DFT results

Q: What does r2SCAN meta-GGA give for Ni4LiSb (C2/m)?
A: The avg. NN distance at the Li site (12 neighbors) is 2.600 angstrom.

Q: What does r2SCAN meta-GGA give for Ba2LiMgAu4Zn4 (C2/m)?
A: The avg. NN distance at the Li site (12 neighbors) is 2.933 angstrom.